Simulation summary

Formula, Space group, expt., Method, Remark, Result
Al₂CsNa₂O₄₆Si₁₄V₈Y, "P1, #1", -, r2SCAN+U+rVV10, the magnetic order is undecided, net magnetic moment μ 0.05 Bohr magnetons per atom
(100)-oriented Ag₃F₈ surface, "P2₁/c, #14", -, r²SCAN, -, surface energy σ 0.30 J/m2
BeVS3, C2221, -, r2SCAN+rVV10, -, volume 18.8 Å³/atom
(112̄2)-oriented GaSbSn₄ surface, "P6₃mc, #186", -, r2SCAN+rVV10, -, surface energy σ 0.70 J/m2
Ag₅NOPSb, "P1̄, #2", -, r2SCAN+rVV10, -, ΔEf -0.37 eV/atom
BiCuO₄Ti, "P3, #143", -, r2SCAN+rVV10, -, ρ 7.11 g/cm³; energy relative to the most stable decomposition products 86 meV/atom; E_coh per atom 5.28 eV/atom
RbF (rubidium fluoride), "Pm3̄m, #221", "RbF (Fm-3m): cohesive energy = 171.5 kcal/mol, or 3.718 eV per atom; RbF (NaCl structure, Fm-3m): density = 3.8665 g/cm³", r²SCAN, -, ρ 4.51 g/cm³; energy relative to the most stable decomposition products 52 meV/atom; E_coh per atom 3.63 eV/atom
(001)-oriented AlCo₄Fe₂Ge surface, "P4/mmm, #123", -, r²SCAN, -, WF 4.25 eV
η-manganese(II) nitride, -, -, r²SCAN, -, volume 10.6 Å³/atom
Pb2TiO4, P4/nmm, -, HSE06, -, calculated electronic band gap 0.00 eV
Ag4ZnS3, P-1, -, r2SCAN+rVV10, -, ΔEf -0.28 eV/atom
(211)-oriented MgTe₄Ti₂ surface, "Fd3̄m, #227", -, r2SCAN+rVV10, -, surface energy σ 0.57 J/m2